Sc6In2O (space group Fm-3m), neutral In interstitial, 36-atom cell
functional: BEEF-vdW
density of states within about 0.4 eV of the Fermi level: 1.047 states/eV per atom

AsSeS (space group P1)
functional: r2SCAN+D4
theoretical widest gap near the Fermi level: 1.437 eV
theoretical gap between filled and empty levels: 1.437 eV

Ag2GaBS4 (space group I-4)
functional: r2SCAN
theoretical band gap: 2.11 eV

Mg2Sc3Ag3 (space group P-1), neutral Ag-on-Mg antisite, 32-atom cell, from the pure elements
functional: rMS-RPBEl
remark: doubtful: it includes the strain energy of another functional's geometry
defect formation energy: -0.39 eV

Cs2MoCl4Br2 (space group I4/mmm), Rb_Cs, 1 in every 8 substituted
functional: r2SCANh
remark: doubtful
theoretical widest gap near the Fermi level: 1.106 eV

Rh5Al (space group P4/mmm), (101)-oriented surface, slab thickness = 10.6 Å
functional: r2SCAN+SOC
remark: doubtful: it includes the strain energy of another functional's geometry
surface energy: 2.33 J/m²

LuH2O2Cl (space group P21/m), (010) surface, 6.9 Å film
functional: r2SCAN
electron affinity: 2.30 eV

double perovskite Sr2CoOsO6 (space group I4/m), (100)-oriented surface, slab thickness = 8.2 Å
functional: r2SCAN
surface energy: 1.18 J/m²

ScCoBN (space group P4/nmm), In_Sc, 1 in every 8 substituted
functional: LDA
density of states within about 0.4 eV of the Fermi level: 0.323 states/eV per atom

TaGaOBr3Cl (space group P1)
functional: HSE06
theoretical band gap: 2.11 eV

Ta5VRhNi (space group Pmm2)
functional: AM05
density of states within about 0.4 eV of the Fermi level: 0.881 states/eV per atom

Hf2FeSi2 (space group C2/m), He_i^0, 30-atom supercell
functional: r2SCAN-L
density of states within about 0.4 eV of the Fermi level: 0.531 states/eV per atom

CdI2-type hafnium diselenide, sheet, 4-layer slab
functional: rev-vdW-DF2
mean electron mass: 0.34 electron masses

Hg3ZnTe4 (space group R3m), (11-20) surface, 11.3 Å film
functional: PBEsol
surface energy: 0.18 J/m²

CrAg8 (space group I4/mmm), (001)-oriented surface, slab thickness = 6.1 Å
functional: PBEsol
work function: 4.39 eV

Ge2Bi2Se5 (space group P-3m1), sheet, 1 layer
functional: rev-vdW-DF2
electron affinity: 5.02 eV

MoCo2Al (space group P4/mmm)
functional: PET-OMat-S (machine-learned potential)
shear modulus (Hill average): 121.4 GPa
Young's modulus (Hill average): 304.6 GPa
elastic constant C11: 369.6 GPa
elastic constant C12: 103.6 GPa
elastic constant C13: 155.0 GPa
elastic constant C33: 296.1 GPa

In4SbSe3 (space group I4/mmm), (100)-oriented surface, slab thickness = 11.8 Å
functional: PBEsol
density of states within about 0.2 eV of the Fermi level: 0.336 states/eV per atom

MnNb2S6 (space group C2/m), sheet, 2-layer slab
functional: LDA
remark: not the ground state
net moment: 0.33 μB per atom

Y3Ag3SnSe8 (space group R-3m), Pt substituting for Ag, 1 in 6
functional: r2SCAN+rVV10+SOC
remark: doubtful: it includes the strain energy of another functional's geometry
substitution energy: 1.29 eV

Ca3AsP2 (space group P-62m)
functional: r2SCAN
lattice constant a: 7.723 Å
lattice constant c: 5.781 Å

RbCuMnTeS (space group C2221)
functional: PET-OMat-S (machine-learned potential)
remark: not the ground state
shear modulus (Hill average): 8.27 GPa
Young's modulus (Hill average): 22.47 GPa
highest zone-centre vibration of the computed cell: 275.0 cm⁻¹
energy of mixing from RbCuMnTe2 and RbCuMnS2 in the I-4m2 structure: 14.23 meV/atom
Poisson's ratio (Hill average): 0.358
longitudinal speed of sound in a polycrystal: 2.869 km/s

Cd5ZnO6 (space group C2/m), (010) surface, 9.8 Å film
functional: PBEsol
surface energy: 1.23 J/m²

Fe3Pt2Ni (space group P4/mmm), (110)-oriented surface, slab thickness = 5.6 Å
functional: HSE06
remark: doubtful: it includes the strain energy of another functional's geometry
surface energy: 2.02 J/m²